DFT results

[r²SCAN+rVV10//rev-vdW-DF2] the reaction (CH3)3CNH2* → CH3C(CH2)(CH3)NH2* + H* on Ru(0001) precovered with 11.8 F per nm², 1.02 nm² cell (remark: the same calculation in rev-vdW-DF2 missed its lab check on clean surfaces' barriers; the barrier may be too high, as the path starts above the reactants' lowest state; any barrier to entering the layer is left out): TS energy vs. gas-phase reactant = -0.80 eV